First-principles data

hybrid DFT (HSE06) predicts that Rb2AgPdI5 (P4/mmm) has a calculated direct band gap of 1.42 eV.